At the r²SCAN level, the (101) surface of Sr2MgGe2O7 (P-421m) (ending in O (out of GeO) over Sr, O, O, Ge (out of GeO) and O) shows a surface energy of 0.96 J/m2.

According to r²SCAN, a (010) slab of strontium magnesium gallium nitride SrMg2Ga2N4 (Cm) (SrMg2Ga2N4 termination above SrMg2Ga2N4) has a surface energy of 1.67 J/m2.

At the r²SCAN level, the (001) GdSO5H surface (P2_1/c) (O termination above H, 2 O and S) shows a surface energy of 0.68 J/m2.

At the r²SCAN level, a (010) slab of barium calcium cobalt nitride BaCaCoN2 (C2/m) (BaCaCoN2 termination above BaCaCoN2) shows a surface energy of 0.67 J/m2.

According to r²SCAN+rVV10, the (10-10) Sr3Te2Se surface (P-3m1) (a half-occupied layer of SrSe termination above SrTe) has a surface energy of 0.92 J/m2.

At the r²SCAN+U level, the (100) surface of Th2S3-type Ti2O3 (Pnma) (ending in O over Ti) shows a surface energy of 1.42 J/m2.

According to r²SCAN, the (100) spinel In2ZnO4 surface (a half-occupied layer of Zn termination above In2O4) has a surface energy of 1.15 J/m2.

According to r²SCAN, the (201) surface of Sr2CaAg2 (P4/mbm) (ending in Ag over Sr) has a surface energy of 0.55 J/m2.

According to r²SCAN, the (010) Sc2SiS surface (Cmcm) (S termination above Sc) has a surface energy of 0.55 J/m2.

According to r²SCAN, a (10-1) slab of dysprosium phosphide DyP5 (P2_1/m) (2 P termination above DyP2) has a surface energy of 0.93 J/m2.

According to r²SCAN, a (100) slab of calcium titanium fluoride CaTi2F10 (C2) (2 F termination above CaTi2F6) has a surface energy of 0.25 J/m2.

According to r²SCAN, a (10-10) slab of lithium ytterbium copper phosphide LiYbCu2P2 (P-3m1) (a half-occupied layer of LiYb termination above CuP) has a surface energy of 1.30 J/m2.

According to r²SCAN, a (110) slab of Ca-Au compound Ca5Au2 (C2/c) (Ca termination above Au) has a surface energy of 0.68 J/m2.

According to r²SCAN, the (01-12) rhombohedral Ni3C surface (a half-occupied layer of Ni termination above Ni and C) has a surface energy of 2.05 J/m2.

According to r²SCAN, a (001) slab of Mg-Fe-Ir-Ga compound MgFeIr4Ga2 (P4/mmm) (a half-occupied layer of MgGa termination above 2 Ir) has a surface energy of 2.30 J/m2.

According to r²SCAN+U, a (001) slab of barium vanadium oxide Ba2VO4 (I4/mmm) (BaO termination above VO2) has a surface energy of 0.37 J/m2.